Simulation summary

formula	space group	theory	N(E_F) [per eV per atom]
YPd₂Ag	P4/mmm, No. 123	r²SCAN	0.45